First-principles data

Within transition-state theory on rev-vdW-DF2//r2SCAN+rVV10, tetrakis(dimethylamido)hafnium adsorbed on a full inhibitor layer of (dimethylamino)dimethyl(3,3,3-trifluoropropyl)silane (bound by SiMe2(C2H4CF3)(NMe2) + H* → SiC5H10F3* + C2H7N; 1.7 per nm²), less one molecule per cell, on a-HfO2 with an OH site density of 6.7 sites/nm² (lateral cell area: 1.19 nm²) (remark: not checked against measurements; one patch of a glass that a learned potential made; with estimated vibrations) is found to have an Arrhenius activation energy of molecular desorption at 250 °C of 0.97 eV, a 150 °C rate constant for desorption as the intact molecule, as log10(k/s⁻¹) of 7.6, a 250 °C rate constant for desorption as the intact molecule, as log10(k/s⁻¹) of 9.8 and a 350 °C rate constant for desorption as the intact molecule, as log10(k/s⁻¹) of 11.3.
Bis(ethylcyclopentadienyl)ruthenium adsorbed on a full inhibitor layer of acetic acid (bound by AcOH + OH* → C2H3O2* + H2O; 3.8 per nm²) on OH-terminated disordered RuO2 layer on Ru(0001) at 3.8 OH/nm², modelling native ruthenium oxide (lateral cell area: 1.57 nm²) was studied in transition-state theory on optB88-vdW//r2SCAN+rVV10 (remark: not checked against measurements; its electronic state is in doubt; one patch of a glass that a learned potential made; with estimated vibrations), where its Arrhenius activation energy of molecular desorption at 250 °C equals 1.25 eV, its 150 °C rate constant for desorption as the intact molecule, as log10(k/s⁻¹) equals 3.3, its 250 °C rate constant for desorption as the intact molecule, as log10(k/s⁻¹) equals 6.2 and its 350 °C rate constant for desorption as the intact molecule, as log10(k/s⁻¹) equals 8.1.
Within transition-state theory on HSE06-D3(BJ)//r2SCAN+rVV10, MoCl5 adsorbed on a full inhibitor layer of 3-hexyne (bound by hexyne + H* → C6H11*; 2.8 per nm²) on wurtzite CoO(0001) with 5.7 bridging OH per nm² (a model of cobalt's native oxide) (1.40 nm² cell) (remark: not checked against measurements; its electronic state is in doubt; the adsorbed precursor is ionized, so this holds only at about one per cell; with estimated vibrations) is found to have an Arrhenius activation energy of molecular desorption at 400 °C of 0.46 eV, a 250 °C rate constant for desorption as the intact molecule, as log10(k/s⁻¹) of 12.1 and a 400 °C rate constant for desorption as the intact molecule, as log10(k/s⁻¹) of 13.1.
MoCl5 adsorbed on a full inhibitor layer of (dimethylamino)trimethylsilane (bound by SiMe3(NMe2) → SiC5H14N* + ½ H2; 1.9 per nm²) on bare Cu(110) surface (lateral cell area: 1.08 nm²) was studied in transition-state theory on r2SCAN+rVV10 (remark: not checked against measurements; the inhibitors move aside, over an unknown barrier; with estimated vibrations), where its Arrhenius activation energy of molecular desorption at 400 °C equals 3.81 eV, its log10 of the attempt frequency for molecular desorption in s⁻¹ at 400 °C equals 18.3, its 250 °C rate constant for desorption as the intact molecule, as log10(k/s⁻¹) equals -18.5, its 400 °C rate constant for desorption as the intact molecule, as log10(k/s⁻¹) equals -10.2 and its 550 °C rate constant for desorption as the intact molecule, as log10(k/s⁻¹) equals -5.1.
H2 adsorbed on a full inhibitor layer of isopropanol (bound by iPrOH → C3H7O* + ½ H2; 3.8 per nm²) on bare Ru(0001) surface (lateral cell area: 1.57 nm²) was studied in transition-state theory on rev-vdW-DF2//r2SCAN+rVV10 (remark: r2SCAN+rVV10 missed its lab check on layers' densities and losses; the adsorbed molecule has a nearly broken bond), where its Arrhenius activation energy of molecular desorption at 250 °C equals 0.23 eV, its 150 °C rate constant for desorption as the intact molecule, as log10(k/s⁻¹) equals 12.1, its 250 °C rate constant for desorption as the intact molecule, as log10(k/s⁻¹) equals 12.6, its 350 °C rate constant for desorption as the intact molecule, as log10(k/s⁻¹) equals 12.9 and its 450 °C rate constant for desorption as the intact molecule, as log10(k/s⁻¹) equals 13.2.
RuO4 adsorbed on a full inhibitor layer of acetic acid (bound by AcOH → C2H3O2* + ½ H2; 5.6 per nm²), less one molecule per cell, on clean TiN(100) (lateral cell area: 1.78 nm²) was studied in transition-state theory on r2SCAN+rVV10 (remark: not checked against measurements; its electronic state is in doubt; with estimated vibrations), where its Arrhenius activation energy of molecular desorption at 250 °C equals 5.21 eV, its log10 of the attempt frequency for molecular desorption in s⁻¹ at 250 °C equals 17.8, its 150 °C rate constant for desorption as the intact molecule, as log10(k/s⁻¹) equals -44.3, its 250 °C rate constant for desorption as the intact molecule, as log10(k/s⁻¹) equals -32.4 and its 350 °C rate constant for desorption as the intact molecule, as log10(k/s⁻¹) equals -24.3.
Si(NCO)4 adsorbed on amorphous SiO2 with a methylated surface, used as a model of SiOCH, having 2.8 Si-CH3 and 1.4 OH per square nanometer (lateral cell area: 1.45 nm²) was studied in transition-state theory on ωB97M-V//r2SCAN+rVV10 (remark: not checked against measurements; one patch of a glass that a learned potential made; the slab may have a lower form), where its Arrhenius activation energy of molecular desorption at 250 °C equals 0.87 eV, its 150 °C rate constant for desorption as the intact molecule, as log10(k/s⁻¹) equals 9.1, its 250 °C rate constant for desorption as the intact molecule, as log10(k/s⁻¹) equals 11.1 and its 350 °C rate constant for desorption as the intact molecule, as log10(k/s⁻¹) equals 12.4.
H2O adsorbed on a full inhibitor layer of butanoic acid (bound by nPrCOOH + NH2* → C4H7O2* + NH3; 4.3 per nm²) on amorphous Si3N4 with surface densities of 4.3 NH2 and 4.3 NH per nm² (lateral cell area: 1.16 nm²) was studied in transition-state theory on optB88-vdW//r2SCAN+rVV10 (remark: r2SCAN+rVV10 missed its lab check on layers' densities and losses; one patch of a glass that a learned potential made; the slab has a lower form), where its Arrhenius activation energy of molecular desorption at 250 °C equals 0.52 eV, its 150 °C rate constant for desorption as the intact molecule, as log10(k/s⁻¹) equals 9.7, its 250 °C rate constant for desorption as the intact molecule, as log10(k/s⁻¹) equals 10.9, its 350 °C rate constant for desorption as the intact molecule, as log10(k/s⁻¹) equals 11.7 and its 450 °C rate constant for desorption as the intact molecule, as log10(k/s⁻¹) equals 12.3.
Within transition-state theory on optB88-vdW//r2SCAN+rVV10, MoCl5 adsorbed on a full inhibitor layer of (dimethylamino)trimethylsilane (bound by SiMe3(NMe2) → SiC5H14N* + ½ H2; 2.0 per nm²) on bare Rh(111) (0.99 nm² cell) (remark: not checked against measurements; its electronic state is in doubt; r2SCAN+rVV10's magnetism here may be an artefact; the inhibitors move aside, over an unknown barrier; with estimated vibrations) is found to have an Arrhenius activation energy of molecular desorption at 400 °C of 3.37 eV, a 250 °C rate constant for desorption as the intact molecule, as log10(k/s⁻¹) of -14.1, a 400 °C rate constant for desorption as the intact molecule, as log10(k/s⁻¹) of -6.9 and a 550 °C rate constant for desorption as the intact molecule, as log10(k/s⁻¹) of -2.3.
MoCl5 adsorbed on a full inhibitor layer of ethanol (bound by EtOH + OH* → C2H5O* + H2O; 4.5 per nm²), less one molecule per cell, on hydroxylated m-ZrO2(-111) with 4.5 bridging OH/nm² (lateral cell area: 1.33 nm²) was studied in transition-state theory on optB88-vdW//r2SCAN+rVV10 (remark: not checked against measurements; with estimated vibrations), where its Arrhenius activation energy of molecular desorption at 400 °C equals 1.65 eV, its 250 °C rate constant for desorption as the intact molecule, as log10(k/s⁻¹) equals 1.9, its 400 °C rate constant for desorption as the intact molecule, as log10(k/s⁻¹) equals 5.4 and its 550 °C rate constant for desorption as the intact molecule, as log10(k/s⁻¹) equals 7.7.
H2O adsorbed on a full inhibitor layer of butylphosphonic acid (bound by BuPO3H2 + OH* → PC4H10O3* + H2O; 3.4 per nm²) on amorphous MoO3 with 4.1 OH per nm² (a model of molybdenum's native oxide) (1.46 nm² cell) was studied in transition-state theory on ωB97M-V//r2SCAN+rVV10 (remark: r2SCAN+rVV10 missed its lab check on layers' densities and losses; one patch of a glass that a learned potential made), where its Arrhenius activation energy of molecular desorption at 250 °C equals 0.34 eV, its 150 °C rate constant for desorption as the intact molecule, as log10(k/s⁻¹) equals 11.3, its 250 °C rate constant for desorption as the intact molecule, as log10(k/s⁻¹) equals 12.1, its 350 °C rate constant for desorption as the intact molecule, as log10(k/s⁻¹) equals 12.6 and its 450 °C rate constant for desorption as the intact molecule, as log10(k/s⁻¹) equals 13.0.
MoCl5 adsorbed on a full inhibitor layer of (dimethylamino)dimethyl(3,3,3-trifluoropropyl)silane (bound by SiMe2(C2H4CF3)(NMe2) → SiC6H13NF3* + CH3*; 1.3 per nm²) on bare W(110) surface (lateral cell area: 1.48 nm²) was studied in transition-state theory on rev-vdW-DF2//r2SCAN+rVV10 (remark: not checked against measurements; the inhibitors move aside, over an unknown barrier; with estimated vibrations), where its Arrhenius activation energy of molecular desorption at 400 °C equals 5.29 eV, its 250 °C rate constant for desorption as the intact molecule, as log10(k/s⁻¹) equals -32.3, its 400 °C rate constant for desorption as the intact molecule, as log10(k/s⁻¹) equals -20.9 and its 550 °C rate constant for desorption as the intact molecule, as log10(k/s⁻¹) equals -13.7.
RuO4 adsorbed on GaN(0001) with 0.75 ML OH + 0.25 ML H2O on the surface Ga atoms (lateral cell area: 1.05 nm²) was studied in transition-state theory on HSE06-D3(BJ)//r2SCAN+rVV10 (remark: not checked against measurements; the polar slab has an unscreened field; the slab has a lower form), where its Arrhenius activation energy of molecular desorption at 250 °C equals 0.34 eV, its 150 °C rate constant for desorption as the intact molecule, as log10(k/s⁻¹) equals 11.4, its 250 °C rate constant for desorption as the intact molecule, as log10(k/s⁻¹) equals 12.2, its 350 °C rate constant for desorption as the intact molecule, as log10(k/s⁻¹) equals 12.7 and its 450 °C rate constant for desorption as the intact molecule, as log10(k/s⁻¹) equals 13.0.
Bis(ethylcyclopentadienyl)ruthenium adsorbed on a full inhibitor layer of aniline (bound by aniline + OH* → C6H6N* + H2O; 4.9 per nm²), less one molecule per cell, on hydroxylated wz-ZnO(0001) slab with a bridging OH surface density of 5.6 nm⁻² (lateral cell area: 1.44 nm²) was studied in transition-state theory on r2SCAN+rVV10 (remark: not checked against measurements; the polar slab has an unscreened field; with estimated vibrations), where its Arrhenius activation energy of molecular desorption at 250 °C equals 0.62 eV, its log10 of the attempt frequency for molecular desorption in s⁻¹ at 250 °C equals 18.2, its 150 °C rate constant for desorption as the intact molecule, as log10(k/s⁻¹) equals 10.9 and its 250 °C rate constant for desorption as the intact molecule, as log10(k/s⁻¹) equals 12.3.
HfCl4 adsorbed on a full inhibitor layer of (dimethylamino)trimethylsilane (bound by SiMe3(NMe2) → SiC3H9* + C2H6N*; 1.1 per nm²), less one molecule per cell, on O-precovered Mo(110) (θ = 0.5 ML, threefold hollows, 2×1 structure) (lateral cell area: 1.82 nm²) was studied in transition-state theory on rev-vdW-DF2//r2SCAN+rVV10 (remark: not checked against measurements; with estimated vibrations), where its Arrhenius activation energy of molecular desorption at 250 °C equals 2.06 eV, its 150 °C rate constant for desorption as the intact molecule, as log10(k/s⁻¹) equals -7.2, its 250 °C rate constant for desorption as the intact molecule, as log10(k/s⁻¹) equals -2.5 and its 350 °C rate constant for desorption as the intact molecule, as log10(k/s⁻¹) equals 0.7.
MoCl5 adsorbed on a full inhibitor layer of butanethiol (bound by BuSH + OH* → C4H9S* + H2O; 5.8 per nm²), less one molecule per cell, on hydroxylated hexagonal La2O3(0001), with 10.0 OH per nm² (1.20 nm² cell) was studied in transition-state theory on rev-vdW-DF2//r2SCAN+rVV10 (remark: not checked against measurements; the slab has a lower form; the surface has many forms, and lower ones may exist; with estimated vibrations), where its Arrhenius activation energy of molecular desorption at 400 °C equals 0.61 eV, its 250 °C rate constant for desorption as the intact molecule, as log10(k/s⁻¹) equals 10.6, its 400 °C rate constant for desorption as the intact molecule, as log10(k/s⁻¹) equals 12.0 and its 550 °C rate constant for desorption as the intact molecule, as log10(k/s⁻¹) equals 12.8.
Bis(cyclopentadienyl)ruthenium adsorbed on Si0.5Ge0.5(100)-(2×1), with one H on each dimer atom (1.22 nm² cell) was studied in transition-state theory on r2SCAN+rVV10 (remark: not checked against measurements; one random arrangement of the alloy), where its Arrhenius activation energy of molecular desorption at 250 °C equals 0.47 eV, its log10 of the attempt frequency for molecular desorption in s⁻¹ at 250 °C equals 16.2, its 150 °C rate constant for desorption as the intact molecule, as log10(k/s⁻¹) equals 10.6, its 250 °C rate constant for desorption as the intact molecule, as log10(k/s⁻¹) equals 11.7, its 350 °C rate constant for desorption as the intact molecule, as log10(k/s⁻¹) equals 12.4 and its 450 °C rate constant for desorption as the intact molecule, as log10(k/s⁻¹) equals 12.9.
Within transition-state theory on rev-vdW-DF2//r2SCAN+rVV10, bis(ethylcyclopentadienyl)ruthenium adsorbed on bare Ta(110) surface (lateral cell area: 1.23 nm²) (remark: this method missed its lab check on desorption; the adsorbed molecule has a nearly broken bond) is found to have an Arrhenius activation energy of molecular desorption at 250 °C of 4.01 eV, a 150 °C rate constant for desorption as the intact molecule, as log10(k/s⁻¹) of -29.0, a 250 °C rate constant for desorption as the intact molecule, as log10(k/s⁻¹) of -19.8, a 350 °C rate constant for desorption as the intact molecule, as log10(k/s⁻¹) of -13.6 and a 450 °C rate constant for desorption as the intact molecule, as log10(k/s⁻¹) of -9.2.
Within transition-state theory on optB88-vdW//r2SCAN+rVV10, H2 adsorbed on Cu2O(100) with 5.6 bridging OH per nm² (a model of copper's native oxide), carrying the product of MoCp2H2 → MoH(C5H5)2* + H* (lateral cell area: 1.43 nm²) (remark: not checked against measurements) is found to have an Arrhenius activation energy of molecular desorption at 250 °C of 0.02 eV, a 150 °C rate constant for desorption as the intact molecule, as log10(k/s⁻¹) of 12.1, a 250 °C rate constant for desorption as the intact molecule, as log10(k/s⁻¹) of 12.2, a 350 °C rate constant for desorption as the intact molecule, as log10(k/s⁻¹) of 12.2 and a 450 °C rate constant for desorption as the intact molecule, as log10(k/s⁻¹) of 12.2.
Within transition-state theory on rev-vdW-DF2//r2SCAN+rVV10, H2 adsorbed on amorphous WO3 with 4.1 OH per nm² (a model of tungsten's native oxide), carrying the product of O-H* + Ru(EtCp)(NC4H4) → O-Ru(EtCp)* + pyrrole (lateral cell area: 1.46 nm²) (remark: not checked against measurements; includes a rearrangement of the surface; one patch of a glass that a learned potential made; the reference surface relaxed to a lower form) is found to have an Arrhenius activation energy of molecular desorption at 250 °C of 0.32 eV, a 150 °C rate constant for desorption as the intact molecule, as log10(k/s⁻¹) of 11.5, a 250 °C rate constant for desorption as the intact molecule, as log10(k/s⁻¹) of 12.2, a 350 °C rate constant for desorption as the intact molecule, as log10(k/s⁻¹) of 12.7 and a 450 °C rate constant for desorption as the intact molecule, as log10(k/s⁻¹) of 13.0.
Within transition-state theory on r2SCAN+rVV10, MoCl5 adsorbed on a full inhibitor layer of 3-hexyne (bound by hexyne → C6H9* + ½ H2; 3.2 per nm²) on bare cubic TaN(100), distorted (lateral cell area: 1.54 nm²) (remark: not checked against measurements; each molecule is taken to wait as the bound ion; the adsorbed precursor is ionized, so this holds only at about one per cell; the ideal slab's distortion is peculiar to this cell; with estimated vibrations) is found to have an Arrhenius activation energy of molecular desorption at 400 °C of 1.67 eV, a log10 of the attempt frequency for molecular desorption in s⁻¹ at 400 °C of 16.8, a 250 °C rate constant for desorption as the intact molecule, as log10(k/s⁻¹) of 0.8, a 400 °C rate constant for desorption as the intact molecule, as log10(k/s⁻¹) of 4.4 and a 550 °C rate constant for desorption as the intact molecule, as log10(k/s⁻¹) of 6.6.
Tricarbonyl(trimethylenemethane)ruthenium adsorbed on a full inhibitor layer of aniline (bound by aniline → C6H6N* + H*; 2.7 per nm²), less one molecule per cell, on bare a-Al2O3 (lateral cell area: 1.11 nm²) was studied in transition-state theory on optB88-vdW//r2SCAN+rVV10 (remark: not checked against measurements; one patch of a glass that a learned potential made; with estimated vibrations), where its Arrhenius activation energy of molecular desorption at 250 °C equals 1.08 eV, its 150 °C rate constant for desorption as the intact molecule, as log10(k/s⁻¹) equals 4.7, its 250 °C rate constant for desorption as the intact molecule, as log10(k/s⁻¹) equals 7.2 and its 350 °C rate constant for desorption as the intact molecule, as log10(k/s⁻¹) equals 8.8.